DFT results

We ran RPA@r2SCAN on Zr4Se3S in I4mm and found that its enthalpy of mixing ΔH_mix from the P4/nmm end members ZrS and ZrSe is 22.18 meV per atom.